r2SCAN (VASP) run on GaAs (gallium arsenide) (F-43m), Ge solute atom at an Ga lattice site, coherent TB on (111),, rotational twin, q = +1, referenced to the corresponding bulk site on the polar fault's low-energy side (remark: not checked against measurements; uncertain by about 0.005 eV from the potential step across the fault) finished: site energy at 1.2 Å from the fault center toward the anion face (hexagonal stacking) = -0.007 eV, E_site at d = 2.0 Å from the fault center (cation-face side, cubic layer) = -0.008 eV, relative defect energy ΔE at a cubic (k) site 4.5 Å from the fault mid-plane towards the anion-polar face = 0.003 eV, E_site at d = 5.3 Å from the fault center (cation-face side, cubic layer) = -0.002 eV
RPBE on rescaled r2SCAN geometries (VASP) run on Al (aluminum) (Fm-3m), Bi solute atom at an Al lattice site, coherent TB on (111),, relative to the bulk site (remark: not checked against measurements) finished: site energy ΔE in a hexagonal (ABA) stacking environment, 0.0 Å from the central plane of the planar defect = -0.126 eV, site energy at 2.3 Å from the fault center (cubic stacking) = -0.033 eV
HSE06 on r2SCAN geometries (VASP) run on Ge (germanium) (Fd-3m), Bi solute atom at an Ge lattice site, coherent TB on (111),, 0 charge state, dopant plus its carrier as at high doping levels, with respect to its bulk site (remark: not checked against measurements; the cell has little or no gap) finished: site energy ΔE in a hexagonal (ABA) stacking environment, 1.2 Å from the central plane of the planar defect = -0.069 eV, site energy at 2.1 Å from the fault center (cubic stacking) = -0.060 eV
r2SCAN (VASP) run on GaP (F-43m), Mn on Ga's site at the antiphase boundary on (110), after sliding sideways from the ideal structure, charge -1, relative to its site in the bulk (remark: not checked against measurements; the reference site may not be converged) finished: E_seg (0.9 Å from the fault midplane, coordinated by 3 P + 1 Ga) = 0.479 eV, site energy at 2.9 Å from the fault center with 4 P neighbors = -0.125 eV, site energy at 4.9 Å from the fault center with 4 P neighbors = 0.016 eV, site energy at 6.8 Å from the fault center with 4 P neighbors = -0.054 eV